DFT results

tetragonal Al5N3As2 (I-4m2) by PBE => atomic volume 14.7 Å³ per atom
orthorhombic PbMoO5 (Amm2) by PBEsol => atomic volume 15.1 Å³ per atom